Crystal & Symmetry & System & Theory & Remark & Energy of formation [eV per atom] \\
\hline
Ba2 Bi5 In1 & I4mm, No. 107 & - & DFT-HSE06 & - & -0.51 \\
Hg8SeTe7 & Pmm2 & - & PET-OMAD-S (machine-learned potential) & - & -0.14 \\
Al1 Bi3 Cd3 Ga2 Te3 & Cm, No. 8 & Cm ordering, 56% unlike pairs & MS0 & doubtful: it includes the strain energy of another functional's geometry & -0.20 \\
Ge3 Hf1 Nb2 Si3 & C2, No. 5 & - & rev-vdW-DF2 & doubtful: it includes the strain energy of another functional's geometry & -0.45 \\